Simulation summary

monoclinic potassium hexachlorostannate(IV)
functional: r2SCAN+rVV10 and r2SCAN
strongest IR peak position: 306 cm⁻¹
integrated IR intensity (strongest peak): 169 km/mol
sum of IR intensities: 1060 km/mol
highest LO frequency of the IR-active modes: 334 cm⁻¹